First-principles data

The etch step CH3F(g) → CH3 (on 1 O) + F (on 1 Ti) (CH3F breaking its C-F bond) on clean TiO2-terminated (001) surface of tetragonal SrTiO3 (lateral cell area of 1.21 nm²) was studied in r²SCAN+rVV10, where its r(F-C) at the TS, bond broken equals 2.06 Å and its lower bound for the TS imaginary mode (magnitude) equals 525 cm⁻¹. Within r²SCAN+rVV10, the etch step CF4(g) → CF3 (on 1 Ge) + F (on 1 Ge) (CF4 breaking its C-F bond) on bare Ge(100), with buckled dimers (p(2×2)) (1.28 nm² cell) is found to have a r(F-C) at the TS, bond broken of 1.97 Å and a lower bound for the TS imaginary mode (magnitude) of 386 cm⁻¹. Within r²SCAN+rVV10, the etch step COF2(g) → COF (on 1 O and 1 Ti) + F (on 1 Ti) (COF2 breaking its C-F bond) on bare anatase TiO2(101) (1.16 nm² cell) (remark: the saddle covers only a later part of the step) is found to have a scissile F–C bond length in the transition structure of 1.54 Å. Within r²SCAN+rVV10, the etch step CF4(g) → CF3 (on 1 Ga and 1 N) + F (on 1 Ga) (CF4 breaking its C-F bond) on bare GaN(10-10) (0.99 nm² cell) is found to have a scissile F–C bond length in the transition structure of 1.92 Å and a lower-bound value of the transition structure's imaginary frequency of 288 cm⁻¹. The etch step CF4(g) → CF3 (on 1 Si) + F (on 1 Si) (CF4 breaking its C-F bond) on unpassivated Si(100) surface, p(2×2) reconstruction with buckled dimers (lateral cell area of 1.18 nm²) was studied in r²SCAN+rVV10, where its r(F-C) at the TS, bond broken equals 1.87 Å and its lower bound for the TS imaginary mode (magnitude) equals 518 cm⁻¹. The etch step COF2(g) → COF (on 1 Mg and 1 O) + F (on 2 Mg) (COF2 breaking its C-F bond) on clean MgO(100) (periodic slab with a lateral area of 1.41 nm²) was studied in r²SCAN+rVV10 (remark: the saddle covers only a later part of the step; the saddle may be that of another motion), where its scissile F–C bond length in the transition structure equals 3.29 Å.